DFT results

Crystal  System  Theory  Remark  Thermodynamically stable charge state with E_F at the valence band maximum of amorphous InGa3Zn2O8 [e]  Equilibrium defect charge in the n-type limit, E_F = E_C of amorphous InGa3Zn2O8 [e]
In_Hf near the a-HfO2/a-InGa3Zn2O8 interface  z = 0.4 Å into a-HfO2 (z = 0 at interface 1), bonding neighbors: 6 O  r2SCAN  one site in one model; shallow levels aren't counted  1  -1